First-principles data

Formula, Symmetry, System, Functional, Remark, Result
pristine NiAl(110), -, "surface Al atom (bonded to 6 Ni and 2 Al, and to N of the adsorbate; 0.2 Å above the adsorbate-free surface's top heavy atom) beside intact adsorbed pyridine, adsorbate coverage of 1.08 per nm²", RPBE ΔSCF on r2SCAN+rVV10 geometries, "its lab check passed, but had no case like this; its calibration, in a metal, may not carry over", "core-level Al 2p3/2 binding energy (from the Fermi level, calibrated to one measured line) 72.78 eV"
pseudomorphic Os on Al(111), -, -, RPBE, the same calculation in r2SCAN+rVV10 missed its lab check on wetting, "energy per atom to add monolayer 1 from the unstrained bulk metal (negative if it wets) 0.69 eV; energy per atom to add monolayer 2 from the unstrained bulk metal 0.31 eV; energy per atom to add monolayer 3 from the unstrained bulk metal -0.12 eV; change in surface energy from the first monolayer, against the bulk metal 1.53 J/m²; binding energy per atom of the first monolayer against free atoms (positive if bound) 6.91 eV; energy per atom to bury the first monolayer under the substrate's top layer -1.02 eV"
a-InGaZnO4 cooled at a rate of 270 × 10¹² K/s, -, "O atom (bonded to 1 In, 2 Ga and 1 Zn; 2.89 Å from the defect) at an O vacancy (charge +2; the missing O was bonded to 1 In, 1 Ga and 1 Zn; nearest metals In at 1.9 Å, Zn at 2.0 Å, Ga at 2.5 Å, Ga at 3.1 Å and Ga at 3.3 Å)", r²SCAN, "not checked against measurements; a learned potential made the glass; without the cell's charged background, about 0.2 eV higher per unit of positive charge; with the core hole its sign may differ", initial-state O 1s binding-energy shift (relative to its element's mean in the defect-free film) 0.47 eV; initial-state O 1s binding-energy shift (relative to the same atom without the defect) -0.11 eV
HfZrO4, Cmmm, "interstitial Na, in the growth that favours it most, with chemical potentials relative to the elements of -0.13 eV for Na", r2SCAN with HSE06 band edges, a lower state may be missing; the host itself is unstable; the chemical potentials are unsure; not checked against measurements, formation energy with Fermi level at valence band top (charge +1) -2.31 eV; formation energy with Fermi level in mid gap 0.33 eV
CH2OH* → HCHO* + H* on Cu(111), -, -, RPBE//rev-vdW-DF2, not checked against measurements, reaction energy (each species adsorbed separately) 0.07 eV
adsorbate-free Mo (110) facet, -, "C atom (bonded to 2 H, O and C; one of 4 alike) of intact adsorbed Si(OEt)4, adsorbate coverage of 0.89 per nm²", r2SCAN+rVV10, "partly dissociated, with a bond stretched by over 18%", shortest bond length C-H 1.09 Å; longest bond length C-H 1.10 Å; bond length C-O 1.43 Å; bond length C-C 1.51 Å; height above the adsorbate-free surface's top heavy atom 3.2 Å
Ni4LuP2, P4_2/mnm, cell and coordinates from the r²SCAN meta-GGA, LAK + Boltzmann transport with a constant mean free path, the same calculation in r2SCAN missed its lab check, ordinary weak-field Hall coefficient at 295 K (negative if electron-like) (field along a) 0.966 ×10⁻¹⁰ m³/C; ordinary weak-field Hall coefficient at 295 K (negative if electron-like) (field along c) 5.85 ×10⁻¹⁰ m³/C; ordinary weak-field Hall coefficient at 295 K (negative if electron-like) (averaged over directions) 2.59 ×10⁻¹⁰ m³/C
"aqueous Si(OH)3-CH2CH2SiH3 + HF2⁻ reaction (Si-C bond broken, SiC or SiCO cluster model)", -, "direct mechanism with no adduct intermediate, 3 additional explicit waters, etchant concentration 1 mol/L", LC-ωPBE-D3(BJ)/SMD//B3LYP-D4, this method missed its lab check, "Gibbs energy of the reactant complex relative to the separated reactants (25 °C) 13.7 kJ/mol; Gibbs energy of the transition state relative to the separated reactants (Si-F forms, Si-C breaks and H transfer, 25 °C) 166.4 kJ/mol; Gibbs energy of the product complex relative to the separated reactants (25 °C) -86.1 kJ/mol"
the reaction SiHF* → SiF* + H* on Ni-terminated δ-Ni2Si(100) (axes b < a < c), -, -, rev-vdW-DF2, this method missed its lab check, activation barrier from the adsorbed reactant 0.24 eV
the aqueous cleavage of the Ge-Ge bond of Ge(GeH3)3-GeH3 (a cluster model of germanium) by F⁻, -, "3 further explicit waters, etchant at 1 mol/L, direct path with no adduct", PBE0-D3(BJ)/SMD//B3LYP-D4, this method missed its lab check; ωB97M-V's barriers for Ge and SiGe are far above those from measured etch rates, "Gibbs energy barrier at 25 °C (largest rise from the reactants or any minimum reached first) 178.3 kJ/mol; log10 of the Eyring rate per bond in s⁻¹ (25 °C, 1 mol/L of etchant) -18.4"
zinc blende silicon carbide, -, "O_C–V_Si pair, 3C polytype, charge 0, spin 1, about C3v symmetry, nucleus: C with 3 Si at 1.83 Å, with the most spin, mean of 3 alike", HSE06, -, principal ¹³C hyperfine value (smallest in size) 45.4 MHz; principal ¹³C hyperfine value (middle in size) 46.1 MHz; principal ¹³C hyperfine value (largest in size) 115 MHz; core-polarization part of the isotropic ¹³C hyperfine coupling -26.4 MHz
rhodium in place of an molybdenum atom in amorphous MoN, -, "sample mean, one value per site", PBEsol on r2SCAN geometries, not checked against measurements; a learned potential made the glass; only 2 sites gave a value; sites were chosen for an easy hop of the host's atom, binding energy to a neighbouring Mo vacancy (positive if they attract) 0.24 eV; activation energy of the vacancy hop relative to Mo's own (barrier difference less binding) -0.80 eV